Simulation summary

Within r²SCAN on HSE06 geometries, the point defect Sc_{Ge} in tetragonal germanium dioxide (charge 0, spin 1/2, about Cs symmetry, nucleus: Ge with 6 O at 1.81 to 1.95 Å, 1.95 Å from the atom with the most spin) is found to have a ⁷³Ge quadrupolar coupling constant of 20.3 MHz and a local spin population from Voronoi analysis of -0.007 electrons.